Computed values

Compound, Space group, Functional, Shear modulus μ [GPa], Modulus of elasticity [GPa]
LiYCuAl, F-43m, DFT (r2SCAN), 50, 122
Ti3Re2O10, P4_2/mnm, r²SCAN+U, 98, 260
Be2SbI, I-42d, DFT (r2SCAN), 28, 69
Rb6Cu3MnTa2Se4S8, Fddd, DFT (r2SCAN), 10, 24
Mg3In4Ga, I4/mmm, DFT (r2SCAN), 13, 35
ZnInAl4As5Te, Pmn2_1, DFT (r2SCAN), 38, 96
BaLaH2OCl, P4/nmm, r²SCAN+rVV10, 33, 82
Ta2N3, Ia-3, DFT (r2SCAN), 81, 221
La2Ni3Ge5, Ibam, DFT (r2SCAN), 59, 151
KMo14Sb4, P4/mmm, DFT (r2SCAN), 42, 107
LiCu3, P63/mmc, DFT (r2SCAN), 45, 118
Ni5Zn3Ga2, R-3m, DFT (r2SCAN), 37, 105